Within HSE06, a Ga_Si-Sn_Si pair in diamond cubic Si (Fd-3m) (charge 0, spin 1/2, about C3v symmetry, nucleus: Si with 4 Si at 2.35 to 2.36 Å, 5.97 Å from the atom with the most spin, mean of 3 alike) (remark: probably depends on the cell's size; the isotropic part lacks core polarization) is found to have a smallest-magnitude principal value of the ²⁹Si hyperfine tensor of -3.40 MHz, an intermediate-magnitude principal value of the ²⁹Si hyperfine tensor of -3.77 MHz and a ²⁹Si HF tensor principal value Aii (largest in magnitude) of -17.3 MHz.